First-principles data

[TASK] In on P's site near the interface of Al2O3 on In-terminated InP(001), 1.1 Å into the InP from interface 2, the lower cation-terminated (001) face of InP against Al2O3, at a site bonded to 4 In (remark: one site in one model; one charge is only metastable; includes a wider rearrangement of the stack; the same calculation in HSE06 missed its lab check): +4/+3 trap level above the InP valence band edge = -0.07 eV, +4/+2 trap level above the InP valence band edge = -0.09 eV, +3/+2 trap level above the InP valence band edge = -0.11 eV